Simulation summary

Q: What does r²SCAN give for orthorhombic AlHg2RbTe4 (space group I222)?
A: The volume per atom is 38 Å^3/atom.